We ran r²SCAN+rVV10 on NbAsF10 [P-1, #2] and found that its ΔH_f is -2.8 eV per atom.
When MoWTa6 [I4/mmm, #139] is calculated with DFT-r2SCAN, the ΔH_f is -0.1 eV per atom.